Simulation summary

## cyclo[C(CC)CCHCHCHCH] adsorbed on Ru(10-15)
rev-vdW-DF2 results
d_min(C–Ru), adsorbate C to surface Ru: 1.97 Å
longest C-C bond length in the adsorbate: 1.47 Å